Computed values

Calculations on Rb3UTe4 (P2/c) with r2SCAN+rVV10 yield an electron band mass of 9.20 m_0.

With r2SCAN+rVV10, we obtain for NH4B3H8 (Cmcm) an electron band mass of 0.91 m_0.

Calculations on GeSi2H (P-3m1) with r2SCAN+rVV10 yield an electron band mass of 0.32 m_0.

Calculations on BeZnTe2 (P3m1) with r2SCAN+rVV10 yield an electron band mass of 0.39 m_0.